Computed values

| crystal | space group | system | theory | remark | result |
|---|---|---|---|---|---|
| α-cristobalite SiO2(101) with 4.9 single silanols per nm² | - | C atom (in C5H14OSbSiTe; bonded to 3 H and C) of the adsorbed product of the step O-Sb(OEt)2* + Te(SiMe3)2 → O-Sb(OEt)(Te(SiMe3))* + SiMe3(OEt) (earlier: Sb(OEt)3 binds at O-H and loses OEt as EtOH), coverage 0.61 per nm² | r2SCAN on r2SCAN+rVV10 geometries | the product may have lower forms; less sure, as electrons probably drifted into a level that the hole pulls down | Q_Bader of C (final state, incl. core-hole charge) -1.10 e; ΔN_Bader of the adsorbate (core-hole state minus ground state, overestimates charge transfer) 0.06 |
| a single Fe adatom at a B step (with a triangular microfacet) of Ir(111) | - | - | r2SCAN+rVV10 | this method missed its lab check on metal adatoms; the program warned about an electronic state | E_ads at the step foot (vs. free atom, negative = bound) -5.408 eV |
| a free-standing (101) film of 6 cation layers cut from tetragonal (P42/nmc) ZrO2 | - | indexed on a 3.6 × 3.6 × 5.2 Å cell, bare, doped with 2 Ga for Zr and 1 O vacancy per 45 Å² cell, dopants in the outermost cation layer | r2SCAN+rVV10 | not checked against measurements | dopant-induced mean bond-vector change of cation layer 1 (layers counted from the face near the dopants) 0.74 Å; dopant-induced mean bond-vector change of cation layer 2 (layers counted from the face near the dopants) 0.25 Å; dopant-induced mean bond-vector change of cation layer 3 (layers counted from the face near the dopants) 0.07 Å; dopant-induced mean bond-vector change of cation layer 4 (layers counted from the face near the dopants) 0.02 Å; dopant-induced mean bond-vector change of cation layer 5 (layers counted from the face near the dopants) 0.01 Å; dopant-induced mean bond-vector change of cation layer 6 (layers counted from the face near the dopants) 0.03 Å |
| β-Si3N4(0001) with 6.0 NH2 and 6.0 NH per nm² | - | band of the antisymmetric Si-C stretch of CH3 bonded to Si (mixed with the rock of CH3 bonded to Si; the lower in wavenumber of 2 such; one mode per cell) at the reacting site after the step N-H* + SiMe3(NMe2) → N-SiMe2(NMe2)* + CH4, 1.5 nm² cell | PBEsol | such values missed their lab check in r2SCAN+rVV10; the product may have lower forms | harmonic wavenumber 655 cm⁻¹ |
| the reaction chd* → cyclo[CH2CHCHCHCHCH]* + H* on Ru(0001) precovered with 1.3 cod per nm² | - | 1.59 nm² cell, chd: 1,3-cyclohexadiene, cod: 1,5-cyclooctadiene | RPBE//rev-vdW-DF2 | an adsorbed state may be short-lived | barrier height from the adsorbed reactant to the transition state 0.11 eV |
| Si2H6 adsorbed on Si-terminated TaSi2(10-12) precovered with 7.9 CH3 per nm² | - | 1.53 nm² cell | RPBE//rev-vdW-DF2 | the same calculation in rev-vdW-DF2 missed its lab check on clean surfaces; the surface itself rearranges; an adsorbed state may be short-lived; it may split as it lands; an adsorbate has partly split; the layer has a lower arrangement that the search missed; it binds differently on the clean surface | weakening of adsorption relative to the clean surface (positive if weaker) 0.66 eV |
| restructured fluorinated hexagonal La2O3(0001) bearing F, with 0.8 O per nm² each replaced by 2 F | - | reaction O(surface) + F2(g) → 2 F(surface) + 1/2 O2(g), 1.20 nm² cell | RPBE//r2SCAN+rVV10 | not checked against measurements | mean differential reaction energy over the range from zero to this coverage -4.12 eV |
| AlRu | No. 221 | chemical (antisite) disorder, long-range order parameter 0.75, where 1 is ordered and 0 random, begun with parallel moments | PBEsol | - | mass density 7.91 g cm⁻³; relative volume difference from the pristine crystal with the same number of sites (uncertain by 0.5 percentage points or more) 1.9 % |
| amorphous phase of In-Ga-Zn-O with 5:1:6 cation stoichiometry | - | O atom (bonded to 1 In, 1 Ga and 2 Zn; 2.87 Å from the defect) at interstitial H (charge -1; as H on metal; nearest metals In at 1.9 Å, In at 2.1 Å, Zn at 2.7 Å, Zn at 2.9 Å and In at 3.1 Å) | r2SCAN | not checked against measurements; a learned potential made the glass; usually not the lowest form at this charge; without the cell's charged background, about 0.2 eV higher per unit of positive charge; with the core hole its sign may differ | initial-state O 1s core-level binding energy shift relative to the O average in the defect-free film 0.64 eV; initial-state O 1s core-level binding energy shift relative to the same atom in the defect-free structure -0.07 eV |
| In-vacancy defect near the interface of pseudomorphically strained In0.5Ga0.5As on InP(001) | - | 3.7 Å into the InP from interface 1, at a site bonded to 4 P | HSE06 | one site in one model; a metastable level; the defect moves or rebonds away from this site; not converged with the cell's size; this method missed its lab check; includes rebonding | vertical transition level relative to the valence band maximum of In0.5Ga0.5As, q = -2 → -1 -0.02 eV; reorganisation energy released in charge state -1 after vertical charge transition from -2 0.49 eV; mass-weighted displacement ΔQ between charge states -1 and -2 24.3 amu^½ Å |
| YAG (Y3Al5O12) | Ia-3d | Ba on Al's site, on the 24d site with 4 O neighbours at a mean 1.77 Å | r2SCAN | a lower state may be missing | number of unpaired spins in charge state +3 0.0; number of unpaired spins in charge state 0 1; number of unpaired spins in charge state -1 0.0 |
| extra Sr atom in methyl-doped organosilicate glass (SiCOH) at one CH3 to three Si | - | charge 0, mean over cells' lowest sites | r2SCAN+rVV10 on r2SCAN geometries | not checked against measurements; the glass is a bond-switching model | solution energy relative to bulk Sr -0.47 eV; solution energy relative to a free strontium atom -2.44 eV |